Calculated properties

When triclinic C24H16Cl4Cu2FeN8 (P-1, no. 2) is calculated with r²SCAN+rVV10, the band gap pressure coefficient is -11.0 meV/GPa, the calculated band gap volume deformation potential is 0.19 eV, the calculated change in the smallest direct energy gap per unit volumetric strain is -0.11 eV and the bulk modulus (K) is 17.0 GPa.
We ran r²SCAN+rVV10 on triclinic C9H10BrNO4S (P-1, no. 2) and found that its band gap pressure coefficient is -167 meV/GPa, its calculated band gap volume deformation potential is 1.97 eV, its calculated change in the smallest direct energy gap per unit volumetric strain is 1.65 eV and its bulk modulus (K) is 11.8 GPa.
When triclinic FeSb4O12 (P1, no. 1) is calculated with r²SCAN+U, the band gap pressure coefficient is -13.9 meV/GPa, the calculated band gap volume deformation potential is 1.62 eV, the slope of ln(magnetic moment) vs. ln(volume) is 0.07 and the bulk modulus (K) is 116 GPa.
We ran r²SCAN+rVV10 on orthorhombic Sc2BaTe4 (Pnma, no. 62) and found that its band gap pressure coefficient is -63.0 meV/GPa, its calculated band gap volume deformation potential is 3.03 eV, its calculated change in the smallest direct energy gap per unit volumetric strain is 3.03 eV and its bulk modulus (K) is 48.1 GPa.
When AgCu3O4 (P42/m) is calculated with DFT (r2SCAN), the band gap pressure coefficient is -16.3 meV/GPa, the calculated band gap volume deformation potential is 2.22 eV, the calculated change in the smallest direct energy gap per unit volumetric strain is 2.67 eV, the slope of ln(magnetic moment) vs. ln(volume) is 0.50 and the bulk modulus (K) is 136 GPa.
We ran r²SCAN+rVV10 on PtSn3S8 (R-3m) and found that its band gap pressure coefficient is -158 meV/GPa, its calculated band gap volume deformation potential is 4.03 eV, its calculated change in the smallest direct energy gap per unit volumetric strain is 4.14 eV and its bulk modulus (K) is 25.5 GPa.
When monoclinic C2H8Cl5Hg2N (P2_1/c, no. 14) is calculated with r²SCAN+rVV10, the band gap pressure coefficient is -135 meV/GPa, the calculated band gap volume deformation potential is 1.82 eV, the calculated change in the smallest direct energy gap per unit volumetric strain is 1.61 eV and the bulk modulus (K) is 13.5 GPa.
When monoclinic IrSbAs (P2_1/c, no. 14) is calculated with DFT (r2SCAN), the band gap pressure coefficient is 23.6 meV/GPa, the calculated band gap volume deformation potential is -3.51 eV, the calculated change in the smallest direct energy gap per unit volumetric strain is -3.76 eV and the bulk modulus (K) is 149 GPa.
We ran DFT (r2SCAN) on Mg5CrS6 (C2/m) and found that its band gap pressure coefficient is -12.3 meV/GPa, its calculated band gap volume deformation potential is 0.99 eV, its calculated change in the smallest direct energy gap per unit volumetric strain is 0.94 eV, its slope of ln(magnetic moment) vs. ln(volume) is 0.09 and its bulk modulus (K) is 80.6 GPa.
When triclinic ordered Ba2GeTe2.5Se1.5 (P1, no. 1) is calculated with r²SCAN+rVV10, the band gap pressure coefficient is -61.1 meV/GPa, the calculated band gap volume deformation potential is 1.75 eV, the calculated change in the smallest direct energy gap per unit volumetric strain is 1.75 eV and the bulk modulus (K) is 28.7 GPa.
When trigonal NaMn(SCN)3·3H2O (P-3, no. 147) is calculated with r²SCAN+rVV10, the band gap pressure coefficient is -111 meV/GPa, the calculated band gap volume deformation potential is 2.11 eV, the calculated change in the smallest direct energy gap per unit volumetric strain is 2.10 eV, the slope of ln(magnetic moment) vs. ln(volume) is 0.02 and the bulk modulus (K) is 18.9 GPa.
We ran DFT (r2SCAN) on monoclinic Ga2InN3 (Cc, no. 9) and found that its band gap pressure coefficient is 28.5 meV/GPa, its calculated band gap volume deformation potential is -4.98 eV, its calculated change in the smallest direct energy gap per unit volumetric strain is -4.98 eV and its bulk modulus (K) is 175 GPa.
We ran r²SCAN+rVV10 on trigonal Bi2CaBa2 (P-3m1, no. 164) and found that its band gap pressure coefficient is 62.3 meV/GPa, its calculated band gap volume deformation potential is -1.72 eV, its calculated change in the smallest direct energy gap per unit volumetric strain is -1.72 eV and its bulk modulus (K) is 27.6 GPa.
When olivine-type InLiGeO4 is calculated with DFT (r2SCAN), the band gap pressure coefficient is 41.6 meV/GPa, the calculated band gap volume deformation potential is -4.31 eV, the calculated change in the smallest direct energy gap per unit volumetric strain is -4.31 eV and the bulk modulus (K) is 104 GPa.
We ran DFT (r2SCAN) on tetragonal manganese borohydride (I4_1/acd, no. 142) and found that its band gap pressure coefficient is -105 meV/GPa, its calculated band gap volume deformation potential is 3.09 eV, its calculated change in the smallest direct energy gap per unit volumetric strain is 3.04 eV, its slope of ln(magnetic moment) vs. ln(volume) is 0.08 and its bulk modulus (K) is 29.4 GPa.
We ran r²SCAN+U on orthorhombic MnRbP3O9 (Pnma, no. 62) and found that its band gap pressure coefficient is -63.8 meV/GPa, its calculated band gap volume deformation potential is 2.37 eV, its calculated change in the smallest direct energy gap per unit volumetric strain is 2.50 eV, its slope of ln(magnetic moment) vs. ln(volume) is 0.00 and its bulk modulus (K) is 37.2 GPa.
We ran DFT (r2SCAN) on orthorhombic indium antimonate (Cmmm, no. 65) and found that its band gap pressure coefficient is 48.2 meV/GPa, its calculated band gap volume deformation potential is -8.55 eV, its calculated change in the smallest direct energy gap per unit volumetric strain is -8.55 eV and its bulk modulus (K) is 177 GPa.
When monoclinic NiAgF5 (C2/c, no. 15) is calculated with r²SCAN+U, the band gap pressure coefficient is -35.8 meV/GPa, the calculated band gap volume deformation potential is 1.51 eV, the calculated change in the smallest direct energy gap per unit volumetric strain is 1.37 eV, the slope of ln(magnetic moment) vs. ln(volume) is -0.03 and the bulk modulus (K) is 42.3 GPa.
When Ba4HfS6 (R-3c) is calculated with r²SCAN+rVV10, the band gap pressure coefficient is -21.6 meV/GPa, the calculated band gap volume deformation potential is 1.08 eV, the calculated change in the smallest direct energy gap per unit volumetric strain is 1.26 eV and the bulk modulus (K) is 49.8 GPa.
When AlTiTaO6 (P42nm) is calculated with DFT (r2SCAN), the band gap pressure coefficient is 4.0 meV/GPa, the calculated band gap volume deformation potential is -0.95 eV, the calculated change in the smallest direct energy gap per unit volumetric strain is -0.95 eV and the bulk modulus (K) is 237 GPa.
When tetragonal sodium hydrogen fluoride (I4/mcm, no. 140) is calculated with DFT (r2SCAN), the band gap pressure coefficient is 130 meV/GPa, the calculated band gap volume deformation potential is -5.64 eV, the calculated change in the smallest direct energy gap per unit volumetric strain is -5.80 eV and the bulk modulus (K) is 43.4 GPa.
When orthorhombic ordered TlTe0.5S1.5 (Pnma, no. 62) is calculated with r²SCAN+rVV10, the band gap pressure coefficient is -94.4 meV/GPa, the calculated band gap volume deformation potential is 2.07 eV, the calculated change in the smallest direct energy gap per unit volumetric strain is 1.53 eV and the bulk modulus (K) is 22.0 GPa.
When LiVF6 (C2/m) is calculated with DFT (r2SCAN), the band gap pressure coefficient is -7.0 meV/GPa, the calculated band gap volume deformation potential is 0.13 eV, the calculated change in the smallest direct energy gap per unit volumetric strain is 0.08 eV and the bulk modulus (K) is 18.1 GPa.
We ran r²SCAN+U on Rb2LiFeF6 (Fm-3m) and found that its band gap pressure coefficient is -12.0 meV/GPa, its calculated band gap volume deformation potential is 0.60 eV, its calculated change in the smallest direct energy gap per unit volumetric strain is 0.60 eV, its slope of ln(magnetic moment) vs. ln(volume) is 0.00 and its bulk modulus (K) is 49.7 GPa.